DFT results

With r2SCAN+rVV10//rev-vdW-DF2, we obtain for the reaction Co(acac)3* → Co(CH3C(O)CHC(CH2)O)(acac)2* + H* on Co/Si-terminated CoSi(100) (acac: acetylacetonate) (remark: this method puts whole depositions too far uphill; the slab's lower magnetic state isn't used) a reaction energy (each species adsorbed separately) of -1.03 eV.
With LAK on r2SCAN geometries, we obtain for a Ga atom (bonded to 4 O; 3.67 Å from the defect) at interstitial H (charge -1; as a hydroxyl; nearest metals Ga at 2.3 Å, Ga at 2.5 Å, Ga at 2.6 Å, Ga at 2.9 Å and Ga at 3.2 Å) in amorphous-phase Ga2O3 (remark: such values missed their lab check; a learned potential made the glass; metals trap two of the electrons, and in HSE06 such forms are almost never as stable as charge +1; includes a lasting rearrangement of the glass; the sign means little, as η is near 1) a quadrupole coupling C_Q of ⁷¹Ga of 13.5 MHz.